With VASP (PBE, one k-point), we obtain for O in 2 µm thick Si doped to 1.2 × 10¹⁵ cm⁻³ an energy of the first level with respect to the valence band maximum (VBM) of 0.726 eV, a depth of the last level below the conduction band edge of 0.429 eV and a log₁₀ J_d of -17.0 A/cm².
Calculations on the tellurium–gallium defect in 2-micron-thick silicon with a doping level of 1.2e15/cm³ with VASP (PBE, one k-point) yield an energy of the first level with respect to the valence band maximum (VBM) of 0.836 eV, a depth of the last level below the conduction band edge of 0.318 eV and a log₁₀ J_d of -19.6 A/cm².